- tetragonal Au5Ag4Ge in P4/mmm, (101) slab, 5.7 Å film: r2SCAN+SOC vacuum work function 4.75 eV
- monoclinic As2O3 in C2, nanosheet, 2 layers: rVV10 VBM depth below vacuum 6.11 eV
- monoclinic Ag2In2GeO6 in C2/m, O-site F (F(O)) (4-fold site), 1 in 18: DFT-HSE06 theoretical maximum gap around the Fermi energy 1.539 eV, theoretical occupied-unoccupied gap 0.000 eV
- BeZn2Te3, (100)-oriented film, about 8 Å thick ({110} on the underlying cubic axes), with O for the outermost Te: PBEsol+D3 EA 5.08 eV
- orthorhombic NaCuF3 in Pnma: DFT-PBEsol (remark: doubtful: it relaxed to a cell whose proportions differ from the given one's by over 8%) shear modulus (VRH average) 27.63 GPa, polycrystalline Young's modulus (Hill) 73.89 GPa, largest local spin magnetic moment μ_spin 0.740 Bohr magnetons, Voigt-Reuss-Hill Poisson ratio ν_VRH 0.337, speed of sound (longitudinal, polycrystalline) 5.206 km s⁻¹, speed of sound (shear waves, polycrystal) 2.579 km s⁻¹
- monoclinic Au5Zn2Al2 in C2/m, (001) slab, 5.2 Å film: DFT-r2SCAN (remark: doubtful) vacuum work function 4.63 eV
- monoclinic ordered In0.2Al0.8As0.4Sb0.6 in Cm: PBEsol+D3 theoretical band gap Eg 0.00 eV
- orthorhombic HfNiP in Pnma, (010) slab, 3.7 Å film: DFT-HSE06 (remark: doubtful: it includes the strain energy of another functional's geometry) γ_surf 2.14 J/m²
- trigonal BaRhBiO6 in P312, (11-20) slab, 10.8 Å film: BEEF-vdW total magnetic moment per atom 0.11 μB/atom
- monoclinic V2Mo5 in C2/m: HISS density of states within about 0.2 eV of the Fermi energy 0.408 states/eV per atom
- tetragonal SrCrNiP2 in I-4m2, (100) slab, 11.4 Å film: DFT-PBEsol theoretical band gap Eg 0.00 eV
- tetragonal In2BSb3 in I-4m2: DFT-r2SCAN a-axis length 4.268 angstrom, lattice constant c 19.08 angstrom, calculated density 5.789 g/cc, average nearest-neighbor distance 2.611 angstrom, minimum atomic pair distance r_min 2.451 angstrom
- tetragonal Ba2InO3F in P4/nmm, (100) slab, 6.2 Å film: DFT-PBEsol VBM depth below vacuum 4.14 eV
- monoclinic Pd8InAl2 in C2/m, (100) slab, 19.3 Å film: r2SCAN+D3(BJ) theoretical band gap Eg 0.00 eV
- orthorhombic TaIr2 in Pnma, Ta-site Nb (Nb(Ta)), 1 in 8: OFR2 (remark: doubtful: it includes the strain energy of another functional's geometry) substitutional energy 0.19 eV
- hexagonal Y6PtIn2 in P-62m: r2SCAN+SOC density of states within about 0.4 eV of the Fermi energy 1.225 states/eV per atom
- Au5Ag4In2 in Pbam: DFT-r2SCAN density of states within about 0.4 eV of the Fermi energy 0.278 states/eV per atom
- SbH4I in P4/nmm: vdW-DF-C09 volume 16.5 Å3/atom
- tetragonal Zr4Pd3PtIn8 in I4/mmm: DFT-r2SCAN density of states within about 0.4 eV of the Fermi energy 0.422 states/eV per atom, enthalpy of mixing ΔH_mix from the P4/mmm end members ZrPdIn2 and ZrPtIn2 -2.916 meV per atom
- W5Ag3 in Immm, (100) surface, 6.7 Å film: DFT-r2SCAN (remark: doubtful: the cells may differ in a second way, such as a distortion that only some of them made, so their differences needn't come from the stated change) vacuum work function 4.41 eV
- orthorhombic Ca2CdBi2 in Cmc2_1, (100) slab, 9.5 Å film: DFT-r2SCAN VBM depth below vacuum 4.09 eV
- tetragonal ordered Ga0.25Al0.75As0.5Sb0.5 in P-4m2, neutral Sb vacancy (V(Sb)), 32-atom cell: r2SCAN+D3(BJ)-ATM (remark: doubtful) total magnetic moment per cell 0.481 Bohr magnetons, largest local spin magnetic moment μ_spin 0.064 Bohr magnetons
- rhombohedral Hf2ZnN in R-3m, (11-20) slab, 9.6 Å film: DFT-HSE06 vacuum work function 3.35 eV
- K2VBr6, (111)-oriented film, about 12 Å thick (on the ordered crystal's own axes), with Rb for the outermost K: DFT-PBEsol average nearest-neighbor distance 2.698 angstrom, separation of the outermost nuclei along the surface normal 8.747 angstrom, minimum distance d_min from a substitution site to any atom in the rest of the slab 3.471 angstrom
- tetragonal RuCuAl3 in I4mm: MACE-MPA-0 (machine-learned potential) shear modulus (VRH average) 74.67 GPa, polycrystalline Young's modulus (Hill) 192.9 GPa, elastic modulus C11 212.4 GPa, elastic modulus C12 125.9 GPa, elastic modulus C13 107.2 GPa, elastic modulus C33 293.5 GPa
- MgLaNi2As2 in P-3m1, (10-10) surface, 10.7 Å film: DFT-PBEsol vacuum work function 4.56 eV
- hexagonal Sc3Ga in P6_3/mmc, (10-10) slab, 10.7 Å film: r2SCAN+SOC γ_surf 1.42 J/m²
- monoclinic Mg2GaGe in P2_1/m, neutral interstitial Ga (Ga(i)), 32-atom cell, from the pure elements: DFT-r2SCAN energy of formation 1.43 eV
- rhombohedral CaIn2SnO6 in R3, neutral interstitial Ca (Ca(i)), 30-atom cell, from the pure elements: DFT-r2SCAN energy of formation 0.52 eV
- monoclinic Pd6Au2Ag in C2/m, (100) slab, 8.4 Å film: DFT-r2SCAN theoretical band gap Eg 0.00 eV
- orthorhombic ScBiO4 in Cmmm, Sc-site Hf (Hf(Sc)), 1 in 4: DFT-r2SCAN (remark: doubtful) average nearest-neighbor distance at the 6-coordinate dopant site 2.089 angstrom, change in average atomic volume 1.903 %
- tetragonal Ti4FeRh in P4/mmm, (110) slab, 6.4 Å film: r2SCAN+rVV10 vacuum work function 4.23 eV